{"formula": "a-InGaZnO₄ (cooling rate 270 K/ps)", "case": "Ga atom (bonded to 4 O at 1.83 to 1.84 Å), quenched structure 2, no defects", "xc": "LAK on r²SCAN geometries", "remark": "such values missed their lab check; a learned potential made the glass; the sign means little, as η is near 1", "⁷¹Ga C_Q [MHz]": -13.2}
{"formula": "amorphous SiO₂ with 4.1 OH per 100 Å² of surface", "case": "bis(2,4-dimethylpentadienyl)ruthenium adsorbed, slab cell with a surface area of 1.45 nm²", "xc": "transition-state theory on optB88-vdW//r²SCAN+rVV10", "remark": "not checked against measurements; one patch of a glass that a learned potential made; the slab has a lower form", "Arrhenius activation energy for molecular desorption (250 °C) [eV]": 1.37, "base-10 logarithm of the rate constant for desorption of the intact molecule in s⁻¹ at 150 °C": 1.6, "base-10 logarithm of the rate constant for desorption of the intact molecule in s⁻¹ at 250 °C": 4.7, "base-10 logarithm of the rate constant for desorption of the intact molecule in s⁻¹ at 350 °C": 6.8, "base-10 logarithm of the rate constant for desorption of the intact molecule in s⁻¹ at 450 °C": 8.4}